Calculated properties

| Formula | Symmetry | System | Theory | Remark | Result |
|---|---|---|---|---|---|
| Al4FeMn | P4/mmm, tetragonal | (101) slab, d_slab = 5.6 Å | PBEsol+SOC | doubtful | surface energy 2.4 J m-2 |
| SnTe5 | P2/m, monoclinic | (100) slab, d_slab = 5.5 Å | DFT-LDA | - | IP 5.8 eV |
| ZrMnSrN3 | - | (110)-oriented slab, thickness t ≈ 9 Å (ordered-cell indices), Ca substitution at the outermost Sr sites | r2SCAN meta-GGA | doubtful | conduction band minimum below the vacuum level 3.0 eV |
| Al3Ga2O8 | C2/m, monoclinic | - | DFT (PBEsol) | - | mean atomic volume 10 Å3/atom |